Simulation summary

When Mn4P6N12S [I-43m] is calculated with r²SCAN, the G-modulus is 70.0 GPa, the tensile modulus is 182 GPa, the transverse contraction ratio is 0.30, the density is 3.51 g/cm^3, the bulk modulus B is 153 GPa and the universal anisotropy index A^U is 0.34.

When MnRu [Pm-3m] is calculated with r²SCAN, the G-modulus is 114 GPa, the tensile modulus is 288 GPa, the transverse contraction ratio is 0.27, the density is 9.66 g/cm^3, the bulk modulus B is 206 GPa and the universal anisotropy index A^U is 0.75.